Computed values

Formula & System & Theory & Remark & Shift of the centroid of the O K-edge absorption (relative to the same atom without the defect, mean over the 3 sites where it's bonded to 3 Zn) [eV] & Shift of the centroid of the O K-edge absorption (relative to the same atom without the defect, mean over the 9 sites where it's bonded to 4 Zn) [eV] \\
\hline
amorphous gallium-zinc oxide (1:5 Ga:Zn) & O atom (of those within 4 Å) whose 1s level changes most at an O vacancy (charge 0) & r2SCAN with a full core hole & such values missed their lab check; a learned potential made the glass; some sites include a lasting rearrangement of the glass & 0.09 & 0.05 \\